Computed values

W3S2Se4 (space group P3m1, trigonal), +1.5% uniaxial strain parallel to [11-20] by optB88-vdW -> computed smallest direct gap 0.870 eV
C (space group Fd-3m) by HSE06 -> computed smallest direct gap 7.047 eV, total energy with respect to the C2/m structure -224.2 meV atom⁻¹; vs observed: smallest direct gap = 7.3 eV (diamond, Γ25'v to Γ15c)